Calculated properties

| Crystal | Space group | System | Method | Remark | Result |
|---|---|---|---|---|---|
| RhTi3(001) slab | No. 63 | 13.1 Å film | rev-vdW-DF2 | - | electronic DOS in a window of about ±0.2 eV centered on the Fermi energy 1.218 states/eV per atom |
| InSb2Te4 | No. 166 | nanosheet, 1 layer | MS-PBEl | doubtful: it includes the strain energy of another functional's geometry | heat of formation -0.1 eV per atom |
| F7In3Se | - | O_F (site 1 of 3) in a sheet, 1 in 21 | HISS | doubtful | CBM depth below vacuum 7.9 eV |
| Au2MgY | No. 123 | - | HSE | doubtful | electronic DOS in a window of about ±0.2 eV centered on the Fermi energy 0.375 states/eV per atom; average vF 9.411 10⁵ m/s |
| ScTiCu4Al2 | I41/amd | - | MACE-MPA-0 (machine-learned potential) | - | lowest zone-centre optic mode frequency (negative when imaginary) 68.62 1/cm |
| Al6HfZr5 | No. 44 | close pair | HSE | - | electronic DOS in a window of about ±0.4 eV centered on the Fermi energy 0.517 states/eV per atom |
| CoGa6Ni2 | No. 164 | He_i[0], 36-atom cell | GGA-PBEsol | doubtful: the cell's symmetry or starting geometry may have kept it from a lower structure | electronic DOS in a window of about ±0.4 eV centered on the Fermi energy 0.464 states/eV per atom |
| Au5Ge3Sr4 | No. 8 | In_Au (site 4 of 5), 1 in 15 | SOGGA | - | electronic DOS in a window of about ±0.4 eV centered on the Fermi energy 0.367 states/eV per atom |
| Cr4MnS8Zn | No. 119 | Ti_Cr, 1 in 8 | PBEsol+DMFT | - | highest long-lived on-site d-electron moment in the paramagnetic (PM) phase 4.697 μ_B; maximum short-time (τ = 0) d-shell moment 4.731 μ_B |
| Fe4Ge(110) slab | No. 87 | 8.7 Å film | HSE12s | - | magnetic moment per atom 2.5 μB/atom |
| benitoite-type BaO9Si4 | - | - | PBE0 | - | calculated largest eigenvalue gap in the neighborhood of the Fermi level 6.949 eV; calculated gap between the highest occupied and lowest unoccupied levels 6.949 eV |
| O2Ti | - | (001) slab, about 7 Å thick, with Ta for the outermost Ti | LDA | - | E_vac − E_VBM 4.0 eV |